Simulation summary

r²SCAN gives monoclinic La2Pd2Cu3 (C2/m) a C44 of 36.3 GPa, a C55 of 14.1 GPa, a C66 of 19.1 GPa, a C15 of -14.1 GPa, a C25 of -2.5 GPa and a C35 of -9.6 GPa. r²SCAN predicts that orthorhombic Sc4SiSe2 (Cmcm) has a C44 of 28.7 GPa, a C55 of 43.7 GPa and a C66 of 64.7 GPa. r²SCAN predicts that Sr2Ir4AlGe3 (P-4m2) has a C11 of 205 GPa, a C12 of 94.3 GPa, a C13 of 107 GPa, a C33 of 183 GPa, a C44 of 57.0 GPa and a C66 of 64.4 GPa. r²SCAN gives triclinic Er2(C2O4)(HPO3)2·4H2O (P-1) a C44 of 22.3 GPa, a C55 of 18.2 GPa, a C66 of 31.5 GPa, a C14 of -0.4 GPa, a C15 of 6.0 GPa and a C16 of -8.5 GPa. r²SCAN predicts that monoclinic Ba2MgPt2Sn3 (Cm) has a C46 of 2.5 GPa. r²SCAN gives cubic CuRuO3 (Im-3) a C11 of 419 GPa, a C12 of 155 GPa and a C44 of 70.1 GPa. r2SCAN+rVV10 gives monoclinic BaCuSiTe3 (Pc) a C44 of 20.6 GPa, a C55 of 15.4 GPa, a C66 of 15.0 GPa, a C15 of -1.6 GPa, a C25 of 1.4 GPa and a C35 of -0.4 GPa. r²SCAN predicts that tetragonal Ni6GaAs (P4/mmm) has a C11 of 295 GPa, a C12 of 168 GPa, a C13 of 162 GPa, a C33 of 295 GPa, a C44 of 109 GPa and a C66 of 110 GPa. r²SCAN predicts that orthorhombic Pd5Pt6Ag (Immm) has a C11 of 269 GPa, a C12 of 182 GPa, a C13 of 210 GPa, a C22 of 260 GPa, a C23 of 177 GPa and a C33 of 257 GPa. r²SCAN predicts that orthorhombic Na2UO4 (Cmmm) has a C44 of 35.8 GPa, a C55 of 16.7 GPa and a C66 of 24.6 GPa. r²SCAN predicts that orthorhombic Ca6ZnGa5 (Cmmm) has a C11 of 91.5 GPa, a C12 of 3.1 GPa, a C13 of 29.9 GPa, a C22 of 91.4 GPa, a C23 of 29.8 GPa and a C33 of 65.0 GPa. r²SCAN gives trigonal AgVWO6 (P-31c) a C11 of 230 GPa, a C12 of 144 GPa, a C13 of 43.5 GPa, a C33 of 77.8 GPa, a C44 of 18.1 GPa and a C15 of 4.7 GPa. r²SCAN predicts that Nb2VPt (P42/mmc) has a C11 of 389 GPa, a C12 of 131 GPa, a C13 of 97.5 GPa, a C33 of 386 GPa, a C44 of 79.2 GPa and a C66 of 76.2 GPa. r²SCAN gives HfNb6Mo2 (C2/m) a C46 of -8.4 GPa. r2SCAN+U gives orthorhombic Mn4O3F5 (Imm2) a C44 of 17.7 GPa, a C55 of 59.2 GPa and a C66 of 21.3 GPa. r2SCAN+rVV10 gives trigonal W3MoTe6Se2 (P3m1) a C11 of 152 GPa, a C12 of 30.7 GPa, a C13 of 11.5 GPa, a C33 of 45.9 GPa, a C44 of 17.9 GPa and a C14 of 0.0 GPa. r²SCAN predicts that monoclinic RbBa(NH2)3 (C2/c) has a C44 of 7.0 GPa, a C55 of 11.8 GPa, a C66 of 9.6 GPa, a C15 of -2.6 GPa, a C25 of -1.2 GPa and a C35 of -2.1 GPa. r2SCAN+rVV10 gives triclinic Fe(C4H4N8)(SCN)2·2H2O (P-1) a C45 of 20.6 GPa, a C46 of 13.3 GPa and a C56 of 2.5 GPa. r2SCAN+rVV10 predicts that Ba3CaSe4 (Cmmm) has a C44 of 17.8 GPa, a C55 of 41.4 GPa and a C66 of 18.0 GPa. r²SCAN gives Ba2MoN3 (P-1) a C24 of -1.8 GPa, a C25 of 2.1 GPa, a C26 of 6.5 GPa, a C34 of 10.6 GPa, a C35 of -3.7 GPa and a C36 of 2.3 GPa. r2SCAN+rVV10 gives monoclinic As2Se3 (C2/m) a C11 of 38.2 GPa, a C12 of 9.9 GPa, a C13 of 10.1 GPa, a C22 of 112 GPa, a C23 of 25.9 GPa and a C33 of 46.9 GPa. r²SCAN gives tetragonal CaHfAu2 (P4/mmm) a C11 of 126 GPa, a C12 of 90.5 GPa, a C13 of 61.7 GPa, a C33 of 147 GPa, a C44 of 34.3 GPa and a C66 of 49.4 GPa. r2SCAN+rVV10 predicts that monoclinic Ba6Bi2AsN (P21/c) has a C11 of 41.6 GPa, a C12 of 27.4 GPa, a C13 of 25.4 GPa, a C22 of 46.6 GPa, a C23 of 20.6 GPa and a C33 of 56.3 GPa. r2SCAN+U predicts that cubic K2UTaO6 (Fm-3m) has a C11 of 347 GPa, a C12 of 85.8 GPa and a C44 of 69.9 GPa.